1. MoSeTe, sheet, 180°-twisted bilayer, Te-on-Se stacking: rev-vdW-DF2 calculated band gap Eg 0.68 eV
2. ScTaRuFe in P4mm, no. 99: PBE calculated band gap Eg 0.00 eV
3. zincblende gallium arsenide: GW (G₀W₀@PBE) calculated band gap Eg 1.33 eV [observed: band gap 1.4 eV (300 K)]
4. AlSb (aluminum antimonide) in F-43m, no. 216: HSE06@PBE calculated band gap Eg 1.73 eV [observed: band gap 1.58 eV (zincblende, 300 K)]
5. GdScO3 (gadolinium scandate) in P-3m1, no. 164, 2:2 superlattice: PBE calculated band gap Eg 2.74 eV
6. InGaTe2, sheet, 180°-twisted bilayer, Te-on-In stacking: HSEsol calculated band gap Eg 1.47 eV
7. Sn4TeSeS6 in C2, no. 5, 1:1 superlattice: r2SCAN calculated band gap Eg 1.88 eV
8. TiTaMo in Imma, no. 74: r2SCAN calculated band gap Eg 0.00 eV
9. TaNbCN in P3m1, no. 156, 3:3 superlattice: PBEsol calculated band gap Eg 0.00 eV
10. wurtzite aluminum nitride in P63mc, no. 186: HSE06@PBE calculated band gap Eg 5.39 eV [observed: band gap 6.2 eV (wurtzite, 298 K)]
11. MoTe2 (molybdenum ditelluride), sheet, 2L, θ = 180°, Te-over-hollow registry: HSE06 calculated band gap Eg 1.60 eV
12. Zn2GeSe2S2 in Fmm2, no. 42, 1:1 superlattice: SCAN calculated band gap Eg 2.13 eV
13. AlGaAs2 in P3m1, no. 156, 2:2 superlattice: GLLB-SC calculated band gap Eg 1.74 eV
14. wurtzite zinc oxide: HSE06@PBE calculated band gap Eg 2.45 eV [observed: band gap 3.37 eV (wurtzite)]
15. Bi2S3 (bismuth(III) sulfide), sheet, untwisted bilayer, S over a subsurface S site of the other layer: HSE06@PBE calculated band gap Eg 1.27 eV
16. Bi2SeTe2, sheet, two monolayers in the same orientation, tellurium above selenium: HSE06 calculated band gap Eg 0.81 eV